Calculated properties

cubic zirconium nitride (ZrN) (Fm3̄m, cubic), under equibiaxial tensile strain in the (100) plane, relaxed along the normal | RPBE | average in-plane true stress at 0.8% biaxial strain 4.14 GPa | average in-plane true stress at 2% biaxial strain 9.64 GPa | average in-plane true stress at 4% biaxial strain 17.1 GPa | average in-plane true stress at 6% biaxial strain 22.6 GPa | average in-plane true stress at 8% biaxial strain 26.4 GPa
cubic boron arsenide (BAs) (F4̄3m, cubic), under equibiaxial tensile strain in the (100) plane, relaxed along the normal | r2SCAN | average in-plane true stress at 12% biaxial strain 24.3 GPa | average in-plane true stress at 14% biaxial strain 26.1 GPa | average in-plane true stress at 16% biaxial strain 27.6 GPa | average in-plane true stress at 18% biaxial strain 28.7 GPa | average in-plane true stress at 20% biaxial strain 29.4 GPa | average in-plane true stress at 22% biaxial strain 29.9 GPa